First-principles data

| compound | symmetry | case | method | remark | result | experiment |
|---|---|---|---|---|---|---|
| TiMo2Ga2 | P4/mbm | (100) slab, 10.0-Å-thick slab | r2SCAN meta-GGA | - | mean distance to the nearest neighbour 2.536 Å; distance between the film's outermost nuclei 8.788 Å; shortest distance between two atoms 2.474 Å | - |
| RuPdGa2 | Fm-3m | (110) slab, 6.4-Å-thick slab | DFT-LDA | doubtful: it includes the strain energy of another functional's geometry | surface energy 1.59 J/m2 | - |
| Rh4Co5 | I4/mmm | (100) surface, 7.7 Å film | PBEsol+DMFT | - | largest lasting moment of a d shell in the paramagnet 1.364 μB; largest instantaneous moment of a d shell 1.825 μB; mass enhancement of the quasiparticles 2.665 | - |
| Sr2MgIr4Sb3 | C222 | Pd_Ir center (site 1 of 3), 1 out of 12 | r2SCAN meta-GGA | - | substitution energy -0.50 eV | - |
| Mn3Si2 | R-3m | - | r2SCAN meta-GGA | - | net moment 1.52 μB/atom | - |
| Ca6TaO8 | Fm-3m | Sb_Ca center, with 16.7% antimony | r2SCAN meta-GGA | - | mean distance from the doped site to its 6 nearest neighbours 2.680 Å; change in volume per atom 9.808 % | - |
| Cd4SnGeO8 | C2/m | neutral H_i center, 28-atom supercell, referenced to the pure elements | DFT-LDA | doubtful: it includes the strain energy of another functional's geometry | defect formation energy -0.40 eV | - |
| W2Sn2Te3S5 | P1 | - | DFT-LDA | doubtful: the cells may differ in a second way, such as a distortion that only some of them made, so their differences needn't come from the stated change | density of states within about 0.4 eV of the Fermi level 0.473 states/eV per atom | - |
| CoAl3 | P42/mnm | - | EAM (force field) | - | bulk modulus 162 GPa | - |
| L21 ZrAu2In | - | neutral O_i center, 32-atom supercell, referenced to the pure elements | DFT-LDA | doubtful: it includes the strain energy of another functional's geometry | defect formation energy -2.00 eV | - |
| SrCa2Te3 | Immm | (010) slab, 9.6-Å-thick slab | r2SCAN meta-GGA | - | computed band gap 2.25 eV | - |
| 1T-NbS2 | - | Ni_Nb center, 1 out of 9 | MACE-MPA-0 (machine-learned potential) | doubtful: it includes the strain energy of another functional's geometry | substitution energy 3.01 eV | - |
| MgHgZnS3 | Imm2 | (010) slab, 8.0-Å-thick slab | SG4 | - | electron affinity 4.06 eV | - |
| Bi2InS4I | C2/m | (010) slab, 3.9-Å-thick slab | HSE06 hybrid DFT | - | ionization energy 6.92 eV | - |
| AlGa2Si3P3 | Cm | - | DFT-LDA | - | hole mass (harmonic mean over directions) 0.273 m_e | - |
| Ge | P4_2/mnm | neutral V_Ge center (site 1 of 2), 48-atom supercell, referenced to the pure elements | PET-OMat-S+D3(BJ) (machine-learned potential) | - | defect formation energy 2.58 eV | - |
| CoAgCu | C2/m | - | HSEsol | - | density of states within about 0.2 eV of the Fermi level 0.274 states/eV per atom; spin polarisation near the Fermi level -22.58 % | - |
| BaPd2GeAs | I4/mmm | (100) slab, 8.8-Å-thick slab | r2SCAN+rVV10 | - | density of states within about 0.2 eV of the Fermi level 0.465 states/eV per atom | - |
| GaGeSe | R-3m | 2D form, 1 layer thick | rVV10 | - | electron affinity 4.87 eV | - |
| CsGeBiBr6 | P312 | (11-20) surface, 3.6 Å film | WC | - | electron affinity 3.45 eV | - |
| CaPt2In | P63/mmc | - | mBEEF | - | computed band gap 0.00 eV | - |
| In3CuAl3Ge2 | P-62m | - | PBEsol+D3(BJ) | - | elastic constant C33 116.3 GPa; elastic constant C44 34.03 GPa; Poisson's ratio (Hill average) 0.358; longitudinal speed of sound in a polycrystal 4.181 km/s; transverse speed of sound in a polycrystal 1.969 km/s; elastic Debye temperature 250.6 K | - |
| TiMo3 | Cmmm | neutral Ti_Mo center (next to 6 Mo and 2 Ti), supercell of 36 atoms, under molybdenum-rich conditions | vdW-DF3-opt2 | doubtful: it includes the strain energy of another functional's geometry | defect formation energy 0.10 eV | - |
| Ba2CaAu | R3m | (11-20) slab, 8.9-Å-thick slab | DFT (PBEsol) | - | density of states within about 0.2 eV of the Fermi level 1.177 states/eV per atom | - |
| Y3RhGa3Sn2 | - | (10-10) slab, ~12 Å thick, indexed on the ordered crystal's axes, outermost Sn replaced by Si | DFT (PBEsol) | - | work function 3.20 eV | - |
| Ba3SiO5 | I4/mcm | Ge_O center (next to 6 Ba), 1 out of 20 | HSE12 | - | net spin moment of the cell 2 μB; largest spin moment on one atom 1.018 μB | - |
| Ti2PdCu2Zn2 | R-3m | (10-11) surface, 3.6 Å film | HSE06 hybrid DFT | - | computed band gap 0.00 eV | - |
| HfPd2Cu | I4/mmm | - | SevenNet-0 (machine-learned potential) | - | bulk modulus 162 GPa | - |
| Cr4AgZnS8 | F-43m | substitutional vanadium on the Cr site, with 25% vanadium | mBEEF | - | density of states within about 0.4 eV of the Fermi level 0.322 states/eV per atom; spin polarisation near the Fermi level 80.11 %; net spin moment of the cell 10.01 μB; largest spin moment on one atom 3.035 μB | - |
| TaNb2Si6 | C222 | (001) surface, 13.1 Å film | r2SCAN meta-GGA | - | work function 4.07 eV | - |
| Zr3TiSe2Te6 | P2/m | 2D form, 1 layer thick | HSE06+D3(BJ) | - | density of states within about 0.2 eV of the Fermi level 0.144 states/eV per atom | - |
| CdO | P6_3/mmc | (0001) slab, 9.5-Å-thick slab | r2SCAN+rVV10 | - | surface energy 0.79 J/m2 | CdO (Fm-3m): mean surface energy 0.5 J/m² (rough surface enthalpy from heat of dissolution of powder, heat of solution calorimetry) |